Q: What does SevenNet-0 (machine-learned potential) give for akimotoite (MgSiO3) in R-3?
A: The relative total energy (Pbcn phase taken as zero) is 117.1 meV/atom.

Task: estimate the PET-OMAD-S (machine-learned potential) result for alpha-magnesium hydride in P4₂/mnm.
Answer: relative total energy (Pbcn phase taken as zero) 0.510 meV/atom

Task: estimate the SevenNet-l3i5 (machine-learned potential) result for cubic ZrO2 in Fm-3m.
Answer: relative total energy (Pbcn phase taken as zero) 14.89 meV/atom

Task: estimate the PET-OMAD-S (machine-learned potential) result for anatase (titanium dioxide).
Answer: relative total energy (Pbcn phase taken as zero) -15.03 meV/atom

Task: estimate the DFT (PBEsol) result for tetragonal aluminum tantalate in I4₁md.
Answer: relative total energy (Pbcn phase taken as zero) 39.28 meV/atom

Q: What does DFT (PBEsol) give for rutile germania in P4₂/mnm (initial structure: rutile)?
A: The relative total energy (Pbcn phase taken as zero) is -24.46 meV/atom.